Simulation summary

We ran r2SCAN on HSE06 geometries on the complex formed by a hafnium-site vacancy and antisite silicon on the hafnium sublattice (V_{Hf}–Si_{Hf}) in hafnon (hafnium orthosilicate) (charge -1, spin 1/2, about C1 symmetry, nucleus: O with 1 Si at 1.70 Å and 1 Hf at 2.36 Å, with the most spin) and found that its C_Q(¹⁷O) is -12.9 MHz and its local spin population from Voronoi analysis is 0.785 electrons.

We ran HSE06 ΔSCF on r2SCAN+rVV10 geometries on a surface O atom (bonded to Ge, and to Al of the adsorbate; level with the adsorbate-free surface's top heavy atom) beside the adsorbed product of the step O-H* + AlMe2(OiPr) → O-AlMe(OiPr)* + CH4 on Ge(100)-(2×1), with one OH and one H on each dimer, and every OH on the same side of the row (coverage 0.78 per nm²) (remark: its lab check passed, but had no case like this; the product may have lower forms) and found that its binding energy E_b of the oxygen 1s level with respect to the vacuum level of the surface without adsorbates (calibrated to one measured line) is 534.39 eV.

We ran r2SCAN on an O atom (bonded to 3 Ga; 3.06 Å from the defect) at an O vacancy (charge 0; the missing O was bonded to 2 Ga and 1 Zn; nearest metals Ga at 1.5 Å, Ga at 1.7 Å, Zn at 2.6 Å, Zn at 3.2 Å and Ga at 3.6 Å) in amorphous ternary oxide containing gallium and zinc in a mole ratio of 2 to 1 (remark: not checked against measurements; a learned potential made the glass; with the core hole its sign may differ) and found that its initial-state chemical shift of the O 1s binding energy from its mean in the defect-free film is 0.21 eV and its ΔE_B(O 1s, initial state) with respect to the same site in the defect-free cell is -0.16 eV.

We ran PBEsol on HSE06 geometries on manganese incorporated on the aluminum sublattice (Mn_{Al}) in wurtzite aluminium nitride (space group P6₃mc, hexagonal) (charge +1, spin 3/2, about Cs symmetry, nucleus: Mn with 4 N at 1.87 to 1.90 Å, part of the defect and with the most spin) (remark: transition-metal guests' couplings missed their lab check; the orbital term is left out, and may be large) and found that its A_iso(⁵⁵Mn) is -87.6 MHz and its ⁵⁵Mn anisotropic hyperfine coupling b (A∥ = a + 2b) is -25.7 MHz.

When a 4-atom Mg cluster on bare β-Si₃N₄(0001) (most stable structure located, not reacted with the substrate) is calculated with PBEsol (remark: the same calculation in r2SCAN+rVV10 missed its lab check; an atom lies within the surface; the intact adatom is only metastable; the surface is metastable, as it has a lower form), the energy to remove one atom from the cluster as an isolated adatom is 0.11 eV.

We ran r2SCAN on an In atom (bonded to 5 O at 2.08 to 2.17 Å) in amorphous In-Ga oxide (In:Ga = 3:1) (defect-free, quenched sample 6) (remark: such values missed their lab check, which had only other elements; a learned potential made the glass) and found that its QCC C_Q for In-115 is 251 MHz and its η_Q is 0.38.

When the band of the symmetric C-H stretch of CH2 bonded to C and Zn (one mode per cell) at the reacting site after the step ZnEt2 → ZnEt* + Et* on pristine Ru(0001) slab (cell area 1.0 nm²) is calculated with rev-vdW-DF2 (remark: the product may have lower forms), the average length of the stretching bonds is 1.104 Å.

When the complex formed by the hydrogen interstitial and an arsenic-site vacancy (Hᵢ–V_{As}) in ZB gallium(III) arsenide (charge 0, Cs symmetry, local vibrational mode: the highest of 3, mainly a stretch of Ga-H) is calculated with r2SCAN (remark: the cell may be too small; the neighbours' giving way would lower it by roughly 1%), the ν_anh(0→1) of the uncoupled mode is 1696 1/cm, the first overtone ν_02 (anharmonic) is 3287 1/cm, the anharmonic v = 0 → 1 transition wavenumber on deuteration (H → D) is 1228 1/cm, the anharmonic H/D frequency ratio is 1.381 and the relative anharmonic correction to the harmonic frequency is -5.7 %.